interstitial H in amorphous In-Ga-Zn-O with an In:Ga:Zn atomic ratio of 4:1:1, model 1 (174 atoms/cell) / HISS + transition-state theory with r²SCAN prefactors (remark: a learned potential made the glass; the activation energy is too high, to judge by measurements) / activation energy Ea for diffusion of the defect with charge +1 between 100 and 400 °C: 1.79 eV / log10 of the Arrhenius prefactor of the diffusivity in cm²/s for charge +1 between 100 and 400 °C: -0.6
vacant O site in amorphous In–Ga–Zn oxide (In:Ga:Zn = 1:2:1), averaged over samples / DD-PBE0 + transition-state theory with r²SCAN prefactors (remark: a learned potential made the glass; not checked against measurements) / activation energy Ea for diffusion of the defect with charge +2 between 100 and 400 °C: 1.56 eV
an O vacancy in amorphous Ga-Zn oxide (Ga:Zn = 1:5), 150-atom sample no. 3 / HSE06 + transition-state theory with r²SCAN prefactors (remark: a learned potential made the glass; not checked against measurements) / activation energy Ea for diffusion of the defect with charge +2 between 100 and 400 °C: 1.78 eV / log10 of the Arrhenius prefactor of the diffusivity in cm²/s for charge +2 between 100 and 400 °C: -1.9
H at an interstitial site in amorphous In-Zn oxide (In:Zn = 1:2 at. ratio), model 4 (156 atoms/cell) / HSE06 + transition-state theory with r²SCAN prefactors (remark: a learned potential made the glass; the activation energy is too high, to judge by measurements) / activation energy Ea for diffusion of the defect with charge +1 between 100 and 400 °C: 1.12 eV / log10 of the Arrhenius prefactor of the diffusivity in cm²/s for charge +1 between 100 and 400 °C: -1.5
interstitial H in amorphous In-Ga-Zn oxide (In:Ga:Zn = 3:2:1), 174-atom sample no. 3 / r²SCAN + transition-state theory (remark: a learned potential made the glass; the activation energy is too high, to judge by measurements) / activation energy Ea for diffusion of the defect with charge +1 between 100 and 400 °C: 1.40 eV / log10 of the Arrhenius prefactor of the diffusivity in cm²/s for charge +1 between 100 and 400 °C: 0.1
oxygen vacancy in amorphous In₂O₃, model 5 (180 atoms/cell) / HSE06 + transition-state theory with r²SCAN prefactors (remark: a learned potential made the glass; not checked against measurements) / activation energy Ea for diffusion of the defect with charge +2 between 100 and 400 °C: 1.14 eV / log10 of the Arrhenius prefactor of the diffusivity in cm²/s for charge +2 between 100 and 400 °C: -1.7
vacant O site in amorphous In–Ga–Zn oxide (In:Ga:Zn = 2:1:3), model 4 (162 atoms/cell) / HSE06 (relaxed in HSE06) + transition-state theory with r²SCAN prefactors (remark: a learned potential made the glass; not checked against measurements; corrected for the glass's own relaxation) / activation energy Ea for diffusion of the defect with charge +2 between 100 and 400 °C: 1.60 eV / log10 of the Arrhenius prefactor of the diffusivity in cm²/s for charge +2 between 100 and 400 °C: -0.8
interstitial H in amorphous In-Ga-Zn oxide (In:Ga:Zn = 1:1:2), 162-atom sample no. 1 / HISS + transition-state theory with r²SCAN prefactors (remark: a learned potential made the glass; the activation energy is too high, to judge by measurements) / activation energy Ea for diffusion of the defect with charge +1 between 100 and 400 °C: 1.22 eV / log10 of the Arrhenius prefactor of the diffusivity in cm²/s for charge +1 between 100 and 400 °C: -1.7
vacant O site in amorphous In–Ga–Zn oxide (In:Ga:Zn = 5:1:6), model 4 (162 atoms/cell) / DD-PBE0 + transition-state theory with r²SCAN prefactors (remark: a learned potential made the glass; not checked against measurements) / activation energy Ea for diffusion of the defect with charge +2 between 100 and 400 °C: 1.29 eV / log10 of the Arrhenius prefactor of the diffusivity in cm²/s for charge +2 between 100 and 400 °C: -1.3
missing oxygen atom in amorphous In-Ga oxide with an In-to-Ga atomic ratio of 1:5, model 6 (180 atoms/cell) / DD-PBE0 + transition-state theory with r²SCAN prefactors (remark: a learned potential made the glass; not checked against measurements; corrected for the glass's own relaxation) / activation energy Ea for diffusion of the defect with charge +2 between 100 and 400 °C: 1.96 eV / log10 of the Arrhenius prefactor of the diffusivity in cm²/s for charge +2 between 100 and 400 °C: -0.8
interstitial H in amorphous In-Ga-Zn-O with an In:Ga:Zn atomic ratio of 1:3:2, model 8 (168 atoms/cell) / HISS + transition-state theory with r²SCAN prefactors (remark: a learned potential made the glass; the activation energy is too high, to judge by measurements) / activation energy Ea for diffusion of the defect with charge +1 between 100 and 400 °C: 1.27 eV / log10 of the Arrhenius prefactor of the diffusivity in cm²/s for charge +1 between 100 and 400 °C: -1.4
interstitial H in amorphous In-Ga-Zn-O with an In:Ga:Zn atomic ratio of 10:1:1, model 6 (177 atoms/cell) / HISS + transition-state theory with r²SCAN prefactors (remark: a learned potential made the glass; the activation energy is too high, to judge by measurements) / activation energy Ea for diffusion of the defect with charge +1 between 100 and 400 °C: 1.66 eV / log10 of the Arrhenius prefactor of the diffusivity in cm²/s for charge +1 between 100 and 400 °C: 1.0